| Compound | Functional | Remark | Result |
|---|---|---|---|
| Fm3̄m NaBr(100)/Cmme Pb₂OClF(010) heterojunction | r2SCAN+rVV10 with HSE06 band edges | - | valence offset (film less substrate) 0.0456 eV; conduction offset (film less substrate) 2.05 eV |
| R3̄m RbTmS₂(0001)/Cmcm Ta₃N₅(001) stack | r2SCAN+rVV10 | - | work of separation 0.255 J/m²; shortest distance across 3.29 Å; interface dipole -1.65 eV |
| R3m BaTiO3(11-20) on F-43m InSb(110) | r2SCAN+rVV10 with HSE06 band edges | - | valence offset (film less substrate) -3.14 eV; conduction offset (film less substrate) 0.442 eV |
| Fm-3m Rh(110) on Pna21 ZnSiN2(010) | r2SCAN+rVV10 with HSE06 band edges | this method failed a lab check: a barrier's change between two metals on one substrate | electron barrier 2.63 eV; hole barrier 2.25 eV |